DFT results

Li<sub>2</sub>Ac<sub>3</sub>OsO<sub>9</sub> in P-3m1 by r2SCAN → Os-site V<sub>zz</sub> -2.05 ×10²¹ V/m², (V<sub>xx</sub> − V<sub>yy</sub>)/V<sub>zz</sub> at the Os site 0.00, size of the Os NMR quadrupolar coupling C<sub>Q</sub> 42.6 MHz, maximum osmium nuclear quadrupole resonance (NQR) frequency 21.3 MHz
NiPt<sub>6</sub>Cu<sub>2</sub> in Fmmm by r²SCAN + SOC → orbital magnetic moment of nickel with spins along c -0.023 μ_B, orbital magnetic moment of nickel with spins along the a axis -0.005 μ_B
NpOF<sub>3</sub> in C2/m by r²SCAN+rVV10 shifted to the HSE06 gap → direct optical absorption onset E<sub>onset</sub> at 10 μm⁻¹ 6.02 eV
Cu<sub>2</sub>ZnOsO<sub>6</sub> in C2/c by r²SCAN+U → Os-site V<sub>zz</sub> -20.8 ×10²¹ V/m², (V<sub>xx</sub> − V<sub>yy</sub>)/V<sub>zz</sub> at the Os site 0.01, size of the Os NMR quadrupolar coupling C<sub>Q</sub> 432 MHz, maximum osmium nuclear quadrupole resonance (NQR) frequency 216 MHz
SrFePdP in P4/nmm by r²SCAN + SOC → m<sub>orb</sub>(Fe) for M ∥ [1 −1 0] 0.053 μ_B, orbital magnetic moment of iron with spins along c 0.049 μ_B
Fd-3m MgSc<sub>2</sub>S<sub>4</sub>(100) covered by I4/mmm Ca<sub>4</sub>As<sub>2</sub>O(001) by r²SCAN+rVV10 → interfacial work of separation 0.94 J/m^2
Y<sub>3</sub>Si<sub>5</sub> on an AlGaAs<sub>2</sub>(110) substrate by r²SCAN with HSE06 band edges (remark: this method failed a lab check: a barrier's change between two contacts on one III–V crystal; this method failed a lab check: a barrier's change between two nitrides or other such compounds on Si or Ge) → electron barrier height 0.90 eV, hole barrier height 0.84 eV
InSb<sub>3</sub>S<sub>6</sub> in P2<sub>1</sub>/m by r²SCAN+rVV10 and r²SCAN → h⁺ polaron eff. mass 1.5 m₀
rubidium lithium molybdate (RbLiMoO<sub>4</sub>) in Cc by r2SCAN → r.m.s. amplitude of vibration of molybdenum parallel to the a axis at 298 K 0.113 Å, rms displacement u<sub>rms</sub> of Mo along [010] at T = 298 K 0.113 Å, √⟨u_c²⟩ of Mo at 298 K 0.105 Å, r.m.s. amplitude of vibration of oxygen parallel to the a axis at 298 K 0.153 Å, rms displacement u<sub>rms</sub> of O along [010] at T = 298 K 0.167 Å, √⟨u_c²⟩ of O at 298 K 0.157 Å
ordered Rb<sub>1.5</sub>Na<sub>0.5</sub>AuSb in Pm by r²SCAN+rVV10 → Au-site V<sub>zz</sub> -48.6 ×10²¹ V/m², (V<sub>xx</sub> − V<sub>yy</sub>)/V<sub>zz</sub> at the Au site 0.09
MnZn<sub>3</sub> in P6<sub>3</sub>/mmc by r²SCAN + SOC → magnetocrystalline anisotropy constant -0.050 MJ/m³, magnetocrystalline anisotropy (MCA) -0.017 meV per magnetic atom
Ge2SeS in Pmc21, V on Ge's site, site 2b at 0.5 0.36 0.25 by HSE06 → transition level ε(0/2-) measured from the VBM 1.41 eV, transition level ε(0/2-) measured down from the CBM 0.14 eV
FeRhAu<sub>2</sub> in P4mm by r²SCAN + SOC → orbital magnetic moment of iron with spins along c 0.054 μ_B, orbital magnetic moment of rhodium with spins along c 0.053 μ_B, orbital magnetic moment of iron with spins along the a axis 0.050 μ_B, orbital magnetic moment of rhodium with spins along the a axis 0.046 μ_B
CaHfSi<sub>2</sub>O<sub>7</sub> in C2 by r2SCAN → root-mean-square displacement of Ca along one axis at 298 K 0.103 Å, root-mean-square displacement of Hf along one axis at 298 K 0.058 Å, root-mean-square displacement of Si along one axis at 298 K 0.062 Å, root-mean-square displacement of O along one axis at 298 K 0.086 Å
CsVOF3 in Pbam, at 300 K by r²SCAN+U → ω at 50% κ<sub>ph</sub> accumulation (100 nm grains) 106 cm^-1
C<sub>24</sub>H<sub>16</sub>Cu<sub>4</sub>N<sub>30</sub> in P-1 by r²SCAN+rVV10 → net magnetic moment of the monolayer 4 μB per formula unit